Simulation summary

At the r²SCAN level, SrEu(HF2)2F2 in P4mm shows an E_form of -3.17 eV atom⁻¹.